Calculated properties

1. hydrogenated amorphous silicon, with 10% H (modelled as H12Si108), reaction Si-Si + H2 → Si-H + H-Si of one molecule with one Si-Si bond, at one 2.37 Å bond picked for a low transition state, with the attacked Si bonded to 4 Si, and the leaving Si to 4 Si at angles of 84°, 121° and 131° to the bond: transition-state theory on r²SCAN+rVV10 (remark: not checked against measurements; a learned potential made the glass; other bonds change too; some cells of the glass have a lower form; the highest of 2 saddles; a higher saddle may lie on the way; no tunnelling or back reaction) lg r at 400 °C (reaction frequency r per bond in s⁻¹, gas uptake equilibrated at 1 bar) -1.3, lg r at 900 °C (reaction frequency r per bond in s⁻¹, gas uptake equilibrated at 1 bar) 2.1